Computed values

Crystal  Case  Functional  Remark  Result
pristine Ru(0001)  reaction [C4H10O3P]H* + HfCl4 → [C4H10O3P]HfCl3* + HCl at a full inhibitor layer of butylphosphonic acid (bound by BuPO3H2 → PC4H10O3* + ½ H2; 5.7 per nm²), 1.57 nm² cell  r2SCAN+rVV10  an unconfirmed saddle; the reference layer relaxed to a lower form  reacting H-Cl distance at the transition state 2.47 Å; reacting Hf-O distance at the transition state 3.52 Å; reacting O-H distance at the transition state 0.97 Å; reacting Hf-Cl distance at the transition state 2.32 Å
amorphous HfO2 surface with an OH density of 6.7 nm⁻²  reaction O-H* + MoO2Cl2 → O-MoO2Cl* + HCl at a full inhibitor layer of (dimethylamino)trimethylsilane (bound by SiMe3(NMe2) + H* → SiC3H9* + C2H7N; 2.5 per nm²), less one molecule per cell,, 1.19 nm² cell  r2SCAN+rVV10  one patch of a glass that a learned potential made  reacting H-Cl distance at the transition state 1.70 Å; reacting Mo-O distance at the transition state 1.92 Å; reacting O-H distance at the transition state 1.11 Å; reacting Mo-Cl distance at the transition state 3.54 Å
amorphous SiO2 surface with an OH density of 4.1 nm⁻²  reaction O-H* + HfCl4 → O-HfCl3* + HCl at a full inhibitor layer of (dimethylamino)trimethylsilane (bound by SiMe3(NMe2) + H* → SiC3H9* + C2H7N; 2.8 per nm²), less one molecule per cell,, 1.45 nm² cell  r2SCAN+rVV10  one patch of a glass that a learned potential made; the slab has a lower form  reacting H-Cl distance at the transition state 1.45 Å; reacting Hf-O distance at the transition state 2.12 Å; reacting O-H distance at the transition state 1.37 Å; reacting Hf-Cl distance at the transition state 2.76 Å
amorphous Al2O3 surface with an OH density of 7.2 nm⁻²  reaction O-H* + MoO2Cl2 → O-MoO2Cl* + HCl at a full inhibitor layer of (diethylamino)trimethylsilane (bound by SiMe3(NEt2) + H* → SiC3H9* + C4H11N; 2.7 per nm²), 1.11 nm² cell  r2SCAN+rVV10  one patch of a glass that a learned potential made; the slab has a lower form  reacting H-Cl distance at the transition state 1.44 Å; reacting Mo-O distance at the transition state 1.93 Å; reacting O-H distance at the transition state 1.36 Å; reacting Mo-Cl distance at the transition state 2.85 Å
amorphous Ta2O5 surface with an OH density of 4.7 nm⁻²  reaction O-H* + HfCl4 → O-HfCl3* + HCl at a full inhibitor layer of (dimethylamino)trimethylsilane (bound by SiMe3(NMe2) + H* → SiC3H9* + C2H7N; 3.9 per nm²), 1.27 nm² cell  r2SCAN+rVV10  an unconfirmed saddle; one patch of a glass that a learned potential made; the slab has a lower form  reacting H-Cl distance at the transition state 1.39 Å; reacting Hf-O distance at the transition state 2.25 Å; reacting O-H distance at the transition state 1.45 Å; reacting Hf-Cl distance at the transition state 2.72 Å
Cu2O(100) with 5.6 bridging OH per nm² (a model of copper's native oxide)  reaction O-H* + HfCl4 → O-HfCl3* + HCl at a full inhibitor layer of butanethiol (bound by BuSH + OH* → C4H9S* + H2O; 5.6 per nm²), less one molecule per cell,, 1.43 nm² cell  r2SCAN+rVV10  -  reacting H-Cl distance at the transition state 1.31 Å; reacting Hf-O distance at the transition state 1.94 Å; reacting O-H distance at the transition state 1.90 Å; reacting Hf-Cl distance at the transition state 3.32 Å
hydroxylated monoclinic ZrO2(-111), with 4.5 bridging OH per nm²  reaction O-H* + HfCl4 → O-HfCl3* + HCl at a full inhibitor layer of aniline (bound by aniline + OH* → C6H6N* + H2O; 2.3 per nm²), 1.33 nm² cell  r2SCAN+rVV10  an unconfirmed saddle  reacting H-Cl distance at the transition state 1.31 Å; reacting Hf-O distance at the transition state 2.08 Å; reacting O-H distance at the transition state 1.93 Å; reacting Hf-Cl distance at the transition state 4.12 Å
amorphous TiO2 surface with an OH density of 4.1 nm⁻²  reaction O-H* + HfCl4 → O-HfCl3* + HCl at a full inhibitor layer of pyridine (bound by pyridine + H* → C5H6N*; 1.4 per nm²), less one molecule per cell,, 1.46 nm² cell  r2SCAN+rVV10  one patch of a glass that a learned potential made  reacting H-Cl distance at the transition state 1.40 Å; reacting Hf-O distance at the transition state 2.06 Å; reacting O-H distance at the transition state 1.43 Å; reacting Hf-Cl distance at the transition state 3.05 Å
a-Si3N4 with 4.3 NH2/nm² and 4.3 NH/nm²  reaction [C2H4S2]H* + MoCl5 → [C2H4S2]MoCl4* + HCl at a full inhibitor layer of 1,2-ethanedithiol (bound by ethanedithiol + NH2* → C2H5S2* + NH3; 3.4 per nm²), 1.16 nm² cell  r2SCAN+rVV10  one patch of a glass that a learned potential made; the reference layer relaxed to a lower form; the slab has a lower form  reacting H-Cl distance at the transition state 1.51 Å; reacting Mo-S distance at the transition state 2.50 Å; reacting S-H distance at the transition state 1.66 Å; reacting Mo-Cl distance at the transition state 2.68 Å
wurtzite CoO(0001) with 5.7 bridging OH per nm² (a model of native cobalt oxide)  reaction O-H* + MoO2Cl2 → O-MoO2Cl* + HCl at a full inhibitor layer of acetic acid (bound by AcOH + OH* → C2H3O2* + H2O; 5.7 per nm²), less one molecule per cell,, 1.40 nm² cell  r2SCAN+rVV10  -  reacting H-Cl distance at the transition state 1.46 Å; reacting Mo-O distance at the transition state 1.85 Å; reacting O-H distance at the transition state 1.35 Å; reacting Mo-Cl distance at the transition state 2.88 Å
pristine Pt(111)  reaction [C5H6O2]H* + MoCl5 → [C5H6O2]MoCl4* + HCl at a full inhibitor layer of acetylacetone (enol) (bound by Hacac → C5H7O2* + ½ H2; 2.4 per nm²), 1.67 nm² cell  r2SCAN+rVV10  -  reacting H-Cl distance at the transition state 1.36 Å; reacting Mo-O distance at the transition state 2.50 Å; reacting O-H distance at the transition state 1.64 Å; reacting Mo-Cl distance at the transition state 2.69 Å
TiN(111) with a full monolayer of O at the next-layer N lattice sites and 1/3 ML H bonded to O  reaction O-H* + HfCl4 → O-HfCl3* + HCl at a full inhibitor layer of trimethoxy(propyl)silane (bound by Si(nPr)(OMe)3 + H* → SiC5H13O2* + CH4O; 1.8 per nm²), less one molecule per cell,, 1.62 nm² cell  r2SCAN+rVV10  -  reacting H-Cl distance at the transition state 1.34 Å; reacting Hf-O distance at the transition state 2.10 Å; reacting O-H distance at the transition state 1.67 Å; reacting Hf-Cl distance at the transition state 2.83 Å